Simulation summary

With hybrid DFT (HSE06), we obtain for Al-doped wurtzite Zn0.67Mg0.33O with Al on 8.33% of cation sites and charge-compensating vacancies on 4.17% of cation sites (stress-free, one quasi-random Zn26Mg16Al4O48 cell) (remark: not checked against measurements) an electromechanical coupling kt² of 16.1 %.

Calculations on AlN (wurtzite, overall cation-site occupancy: Mg 12.5%, Hf 12.5%, dopants in full columns along c) (stress-free, Al36Mg6Hf6N48 cell) with r2SCAN+rVV10 (remark: this method missed its lab check) yield an electromechanical coupling kt² of 12.2 %.